DFT results

At the LC-ωPBE + transition-state theory with a kT/h prefactor level, a Si dangling bond back-bonded to three O atoms near the SiO2/Si(001) interface (3.1 Å into the amorphous SiO2 from interface 1, total charge 0, reaction: Si• + H2 → Si-H + H) (remark: one path at one site in one model; the products have a lower arrangement; the same calculation in HSE06 missed its lab check) shows a log10 of the zero-point-corrected reverse rate per second (at 125 °C) of 9.8 and a log10 of the zero-point-corrected reverse rate per second (at 400 °C) of 11.3.
At the r2SCAN + transition-state theory with a kT/h prefactor level, a near-interface Si dangling bond with two C and one N back-bonds at nitrided SiO2 on 4H-SiC(11-20) (0.6 Å into the 4H-SiC from interface 2, total charge 0, reaction: Si• + H2O → Si-OH + H) (remark: one path at one site in one model; the bonds that change differ from those named; an end point may not be fully relaxed; not checked against measurements) shows a log10 of the zero-point-corrected reverse rate per second (at 125 °C) of 2.2 and a log10 of the zero-point-corrected reverse rate per second (at 400 °C) of 6.8.
According to HSE06 + transition-state theory with a kT/h prefactor, a Si dangling bond (backed by two Si and one Ge, a model of the Pb1 centre) near the interface of SiO2 on Si0.75Ge0.25(001) coherently strained to Si (1.0 Å into the Si0.75Ge0.25 from interface 1, total charge +1, reaction: Si-H + H in a bond of the channel → bare Si + H2) (remark: one path at one site in one model; the H2 is bound to the site; this method missed its lab check) has a log10 of the zero-point-corrected reverse rate per second (at 125 °C) of 7.0 and a log10 of the zero-point-corrected reverse rate per second (at 400 °C) of 9.7.